DFT results

Compound & Symmetry & System & Theory & Result \\
\hline
LaNi3Ir2 & Cmmm & 193Ir Mössbauer spectrum & DFT (r2SCAN) & quadrupolar splitting for Ir -3.63 mm/s; principal EFG component Vzz at the Ir site -22.8 ×10²¹ V/m²; η of the EFG at Ir 0.44 \\
HfRh2Ir & P4/mmm, tetragonal & 193Ir Mössbauer spectroscopy & DFT (r2SCAN) & quadrupolar splitting for Ir -1.19 mm/s; principal EFG component Vzz at the Ir site -7.70 ×10²¹ V/m²; η of the EFG at Ir 0.00 \\
Au2RhIn & P4/mmm, tetragonal & 197Au Mössbauer spectroscopy & DFT (r2SCAN) & quadrupolar splitting for Au 1.79 mm/s; principal EFG component Vzz at the Au site 14.9 ×10²¹ V/m²; η of the EFG at Au 0.91 \\
CaScAu2Ga2 & P-3m1, trigonal & 197Au Mössbauer spectroscopy & DFT (r2SCAN) & quadrupolar splitting for Au 3.49 mm/s; principal EFG component Vzz at the Au site 32.9 ×10²¹ V/m²; η of the EFG at Au 0.00 \\
Rb3Au3As2 & R-3m, rhombohedral & 197Au Mössbauer spectroscopy & r2SCAN+rVV10 & quadrupolar splitting for Au -5.10 mm/s; principal EFG component Vzz at the Au site -47.9 ×10²¹ V/m²; η of the EFG at Au 0.15 \\
Re6IrPd & P-6m2, hexagonal & 193Ir Mössbauer spectroscopy & DFT (r2SCAN) & quadrupolar splitting for Ir -0.96 mm/s; principal EFG component Vzz at the Ir site -6.19 ×10²¹ V/m²; η of the EFG at Ir 0.00 \\
Ta8Au & I4/mmm & 197Au Mössbauer spectrum & DFT (r2SCAN) & quadrupolar splitting for Au 0.76 mm/s; principal EFG component Vzz at the Au site 7.13 ×10²¹ V/m²; η of the EFG at Au 0.00 \\
AuGaTe3 & P-1, triclinic & 197Au Mössbauer spectroscopy & r2SCAN+rVV10 & quadrupolar splitting for Au 2.54 mm/s; principal EFG component Vzz at the Au site 23.4 ×10²¹ V/m²; η of the EFG at Au 0.35 \\
Co5Ni4Ir & P1 & 193Ir Mössbauer spectrum & DFT (r2SCAN) & quadrupolar splitting for Ir -0.77 mm/s; principal EFG component Vzz at the Ir site -4.84 ×10²¹ V/m²; η of the EFG at Ir 0.48 \\
Sr5AuIn4 & P4/mmm, tetragonal & 197Au Mössbauer spectroscopy & DFT (r2SCAN) & quadrupolar splitting for Au -0.51 mm/s; principal EFG component Vzz at the Au site -4.80 ×10²¹ V/m²; η of the EFG at Au 0.00 \\
Zr2Ni3AuAl2 & P3m1 & 197Au Mössbauer spectrum & DFT (r2SCAN) & quadrupolar splitting for Au -1.32 mm/s; principal EFG component Vzz at the Au site -12.4 ×10²¹ V/m²; η of the EFG at Au 0.00 \\
Ni3Ir2 & R-3m, rhombohedral & 193Ir Mössbauer spectroscopy & DFT (r2SCAN) & quadrupolar splitting for Ir 0.96 mm/s; principal EFG component Vzz at the Ir site 6.24 ×10²¹ V/m²; η of the EFG at Ir 0.00 \\
Sc3AuSi3 & Pnma, orthorhombic & 197Au Mössbauer spectroscopy & DFT (r2SCAN) & quadrupolar splitting for Au 0.65 mm/s; principal EFG component Vzz at the Au site 6.00 ×10²¹ V/m²; η of the EFG at Au 0.37 \\
AuRh5Se8 & F-43m, cubic & 197Au Mössbauer spectroscopy & DFT (r2SCAN) & quadrupolar splitting for Au 0.02 mm/s \\
ScMgAuSn & Pmmm & 197Au Mössbauer spectrum & DFT (r2SCAN) & quadrupolar splitting for Au 0.83 mm/s; principal EFG component Vzz at the Au site 7.87 ×10²¹ V/m²; η of the EFG at Au 0.05 \\
MgCoIr & Imma, orthorhombic & 193Ir Mössbauer spectroscopy & DFT (r2SCAN) & quadrupolar splitting for Ir -4.13 mm/s; principal EFG component Vzz at the Ir site -26.4 ×10²¹ V/m²; η of the EFG at Ir 0.30 \\